With r2SCAN, we obtain for Ti at the Σ27 (115)[1-10] symmetric tilt grain boundary in fcc Cu (one solute atom per 1.00 nm²) (remark: this method missed its lab check) a minimum segregation energy over all sites, relative to a substitutional site in bulk Cu (negative if bound) of -0.41 eV.